Simulation summary

OsSi (osmium monosilicide) (Pm-3m, #221), freestanding 1.25-nm-thick (110)-oriented thin film, 6-monolayer film, J ∥ [001], 300 K by RPBE on rescaled r2SCAN geometries (remark: not checked against measurements) → ballistic conductance per width (Fermi level shifted by -0.2 eV) 11.2 G₀/nm, ballistic conductance per width (Fermi level shifted by -0.1 eV) 10.9 G₀/nm, ballistic conductance per width (Fermi level shifted by +0.1 eV) 10.4 G₀/nm, ballistic conductance per width (Fermi level shifted by +0.2 eV) 10.1 G₀/nm
hydroxylated bixbyite In2O3(111) surface with 3.4 bridging OH groups per nm², surface O atom (bonded to Mo of the adsorbate; 3.5 Å above the adsorbate-free surface's top heavy atom) beside reacted MoF6 (split into F5MoO (with O from the slab, on In) and F (on In)), areal coverage of 0.56 per square nanometer by PBEsol ΔSCF on r2SCAN+rVV10 geometries (remark: its lab check passed, but had no case like this; other products may be lower; less sure, as electrons probably drifted into a level that the hole pulls down) → core-level O 1s binding energy (from the vacuum level of the adsorbate-free surface, calibrated to one measured line) 536.32 eV, core-level O 1s binding-energy shift (relative to the substrate's own line) 2.26 eV
fluorinated wurtzite ZnO(10-10) slab, 11.9 F per nm², surface Zn atom (bonded to 2 O and 3 F; 2.5 Å below the adsorbate-free surface's top heavy atom) beside reacted InMe3 (split into C2H6In (on F and O) and CH3 (on Zn)), areal coverage of 0.75 per square nanometer by r2SCAN+rVV10 (remark: the surface is metastable, as it has a lower form; other products may be lower) → shortest bond length Zn-O 1.94 Å, longest bond length Zn-O 2.07 Å, shortest bond length Zn-F 2.01 Å, longest bond length Zn-F 2.07 Å
La2Si2O7 in non-crystalline form, one triplet O2 molecule, at one cell's bottleneck, in a ring of 3 La, 2 Si and 5 O atoms, centred 1.63 Å from the nearest atom of the undisturbed glass, closest contact O to O 2.34 Å by r2SCAN on r2SCAN+rVV10 geometries (remark: not checked against measurements; a learned potential made the glass; bonds of the glass change; the search can miss sites where the gas takes an electron or reacts; one of the path's saddles is unconfirmed, so the barrier may be too low; a lower path may be missing) → barrier to permeation (highest point of the easiest path through the glass, relative to the free gas) 2.33 eV, barrier to diffusion (highest point of the easiest path through the glass, relative to the lowest site) 1.72 eV
cleavage of the SiH(OH)-Si back bond (the Si-Si bond) by aqueous HF and H3O⁺ on an edge of a ten-atom Si cluster capped with H, representing a Si(100) face, 3 extra explicit H2O, [preassociated etchant] = 1 M, associative mechanism by ωB97M-V/SMD//B3LYP-D4 (remark: this method missed its lab check) → electronic energy of the reactant complex relative to the separated reactants -45.3 kJ/mol, electronic energy of the first transition state relative to the separated reactants (Si-F forms and H transfer) -3.6 kJ/mol, electronic energy of the intermediate relative to the separated reactants (adduct) -10.6 kJ/mol, electronic energy of the second transition state relative to the separated reactants (Si-Si breaks and 2 H transfers) 26.6 kJ/mol, electronic energy of the product complex relative to the separated reactants -135.8 kJ/mol
rutile tin dioxide (P42/mnm, #136), Ta_Sn-Ga_Sn, charge +1, spin 1/2, about Cs symmetry, nucleus: Sn with 6 O at 2.05 to 2.09 Å, 4.73 Å from the atom with the most spin, mean of 2 alike by HSE (remark: the isotropic part lacks core polarization) → isotropic ¹¹⁹Sn hyperfine coupling a 19.6 MHz, axial ¹¹⁹Sn hyperfine coupling b (A∥ = a + 2b) -1.07 MHz
Ta2C (tantalum hemicarbide) (P-3m1, #164), In hopping between interstitial positions by r²SCAN → Bader charge of In (in the lowest state) -0.44 e, magnetic moment of In (in the lowest state) 0 μB, relaxation volume (in the lowest state) 21.8 Å³, shortest In-Ta distance (in the lowest state) 2.47 Å, shortest In-C distance (in the lowest state) 2.65 Å
wurtzite gallium nitride, Li_i-Cd_Ga, defect charge of 0 by r²SCAN → Bader charge of Ga (one atom 3.6 Å from the defect's centre) 1.57 e, Bader charge of N (mean over 2 atoms 3.7 Å from the defect's centre) -1.62 e, Bader charge of Ga (one atom 4.0 Å from the defect's centre) 1.62 e, Bader charge of Ga (one atom 4.2 Å from the defect's centre) 1.61 e
TiB2 (titanium diboride) (P6/mmm, #191), Rh_B by PBEsol on r2SCAN geometries (remark: not checked against measurements; may not be converged with the cell's size) → solution energy (against bulk Rh and bulk B) 6.00 eV
the reaction Sc(Me-amd)3* + H* → Sc(Me-amd)2* + HMe-amd* on Sc/Si-terminated ScSi(010) (axes c < a < b), HMe-amd: N,N'-dimethylacetamidine, Me-amd: N,N'-dimethylacetamidinate by RPBE//rev-vdW-DF2 (remark: this method puts whole depositions too far uphill) → reaction energy (each species adsorbed separately) 0.28 eV
monoclinic zirconia, Cd_Zr, total spin moment of 1 μB in the -1 charge state and 0 μB in the -2 charge state by HISS (remark: one charge is never the lowest (negative U); the host also self-traps holes; from an extrapolated curve; such barriers missed their lab check, and real ones can be far lower) → classical capture barrier from the configuration-coordinate curves (hole capture at charge -2) 0.03 eV
NH3-assisted hydrolysis of the Si–Ge bond in the SiGe cluster model SiH2(OH)-GeH3 in aqueous solution, 3 additional explicit water molecules, 1 M etchant, direct pathway without an adduct, not the lowest path found by PBE0-D3(BJ)/SMD//B3LYP-D4 (remark: this method missed its lab check; ωB97M-V's barriers for Ge and SiGe are far above those from measured etch rates) → Gibbs energy barrier at 25 °C (largest rise from the reactants or any minimum reached first) 44.7 kJ/mol